hydroxylated rutile SnO2(110) with 4.7 terminal and 4.7 bridging OH groups per nm², reaction O-Sn(tBu)(NMe2)2* + H2O → O-Sn(tBu)(NMe2)(OH)* + HNMe2 (co-reactant's ligand exchange; following O-H* + Sn(tBu)(NMe2)3 → O-Sn(tBu)(NMe2)2* + HNMe2; the grafted Sn is bonded to one O of the surface), 1.29 nm² cell
functional: r²SCAN+rVV10
remark: other bonds change too; sensitive to the slab's thickness
length of the new Sn-O bond in the product: 1.96 Å